First-principles data

Formula	Symmetry	System	Theory	Remark	Result
tetragonal AgY3As2Te2	P-4m2	-	revTPSS	-	computed minimum direct energy gap 1.343 eV
monoclinic MoPt2Te6	C2/m	-	r²SCAN+rVV10	-	mean Te-site bond distance (CN = 3) 2.732 angstrom
tetragonal CaWSe4	I41/a	-	PBEsol	-	computed bandgap energy 0.32 eV
rhombohedral ordered Hg0.5Mg0.5Se	R3m	-	r2SCAN	without LO-TO splitting	highest phonon wavenumber at q = 0 (without LO–TO splitting) 271 cm⁻¹
monoclinic CBr4	-	at 2 GPa	HSE06+D3(BJ)	-	lowest q = 0 optical phonon frequency ν_opt (minus sign if imaginary) 19.02 cm⁻¹
Sr2ZnO2Cl2	C2/m	-	PBEsol	-	heat of formation -2.33 eV per atom
tetragonal ordered Mg0.8Hg0.2Se	I4/mmm	-	PBEsol	-	heat of formation -1.01 eV per atom
tetragonal Pt4Ni4Ga	I4/mmm	-	WC	-	N(E) within ~0.2 eV of E_F 1.215 states/eV per atom; spin polarization around the Fermi energy -19.09 %; maximum spin magnetic moment on a single atom 0.347 μ_B
orthorhombic Zn5CuSiO8	Immm	-	TM	-	computed bandgap energy 0.32 eV
tetragonal Tl2VSCl5	I4mm	-	rMS-RPBEl	-	heat of formation -0.86 eV per atom
Sc3InAl2N6	Amm2	+1.2% uniaxial strain along [010]	r2SCAN	-	E_strained − E_unstrained 1.236 meV/atom; applied uniaxial stress (σ > 0 for tension) 3.215 GPa
RbKSc2As2O	I4mm	-	WC	doubtful: it includes the strain energy of another functional's geometry	heat of formation -1.53 eV per atom